Calculated properties

When In2AlP3 in I-4m2 is calculated with r2SCAN+rVV10, the cell volume per atom is 23.6 Å3/atom.